Formula & Space group & Functional & Result \\
\hline
Ti4CoNi & #216 & r²SCAN & magnetization 0.091 T; P(E_F) 19 % \\
SrCa2MgRh & #123 & r²SCAN & magnetization 0.046 T; P(E_F) 14 % \\
RbCoPuCl6 & #5 & r2SCAN+U+rVV10 & magnetization 0.084 T \\
LiV4S8 & #12 & r²SCAN & magnetization 0.25 T; P(E_F) 98 % \\
CsMn(CN)3 & #225 & r²SCAN & magnetization 0.092 T; P(E_F) -100 % \\
ThHfCo2H6 & #166 & r²SCAN & magnetization 0.25 T; P(E_F) 100 % \\
AuCrF6 & #148 & r2SCAN+U & magnetization 0.12 T \\
VWMn4 & #216 & r²SCAN & magnetization 0.17 T; P(E_F) 14 % \\
ytterbium dirhodium disilicide & #139 & r²SCAN & magnetization 0.034 T; P(E_F) -51 % \\
MnPd4Pt & #65 & r²SCAN & magnetization 0.74 T; P(E_F) -18 % \\
CrNi5P & P4/mmm & r²SCAN & magnetization 0.47 T; P(E_F) 85 % \\
MnV2TeO7 & #2 & r2SCAN+U & magnetization 0.56 T \\
Pa2H2SeS2 & R-3m & r2SCAN+rVV10 & magnetization 0.18 T; P(E_F) 100 % \\
Sr6Sb2AsS & #14 & r2SCAN+rVV10 & magnetization 0.032 T; P(E_F) 96 % \\
BaCa2LaCo & #123 & r²SCAN & magnetization 0.042 T; P(E_F) -21 % \\
FeCoGeSi & #4 & r²SCAN & magnetization 0.34 T; P(E_F) 5 % \\
Li2MgFeF6 & #1 & r2SCAN+U & magnetization 0.45 T \\
K2PbCu(NO2)6 & Fmmm & r²SCAN & magnetization 0.039 T \\
Fe2GaSi & P4/mmm & r²SCAN & magnetization 0.073 T; P(E_F) -58 % \\
CrBr2·2H2O & #12 & r2SCAN+U+rVV10 & magnetization 0.37 T \\
CrFe2Pt & #119 & r²SCAN & magnetization 0.60 T; P(E_F) -53 % \\
HfNi4Ir & #216 & r²SCAN & magnetization 0.25 T; P(E_F) -32 % \\
HfFe4Sn & #216 & r²SCAN & magnetization 1.25 T; P(E_F) -15 % \\
Ti5CoSb2 & I4/mcm & r²SCAN & magnetization 0.23 T; P(E_F) -1 % \\
Pu2Ir5B4 & #69 & r²SCAN & magnetization 0.80 T; P(E_F) 70 % \\
Pu3SeBr7 & #156 & r2SCAN+rVV10 & magnetization 0.45 T \\
Ce2Zn3Ge6 & Cmcm & r²SCAN & magnetization 0.11 T; P(E_F) 36 % \\
La4Sn2N & #11 & r²SCAN & magnetization 0.045 T; P(E_F) 24 % \\
MgVNi14 & #123 & r²SCAN & magnetization 0.48 T; P(E_F) -76 % \\
La2MnGa6 & #225 & r²SCAN & magnetization 0.18 T; P(E_F) 8 % \\
Ni5Ir2Zn & #42 & r²SCAN & magnetization 0.46 T; P(E_F) -45 % \\
Fr2KPuBr6 & #225 & r2SCAN+U & magnetization 0.14 T \\